Calculated properties

hydroxylated monoclinic HfO2(001), with 7.6 bridging OH per nm², O atom (bonded to H and O, and to Hf of the surface) of intact adsorbed H2O2, coverage 0.95 per nm²
functional: HSE06 ΔSCF on r²SCAN+rVV10 geometries
remark: not checked against measurements; less sure, as electrons probably drifted into a level that the hole pulls down
ΔEB(O 1s) relative to gas-phase H2O2 (O bonded to H and O): -0.79 eV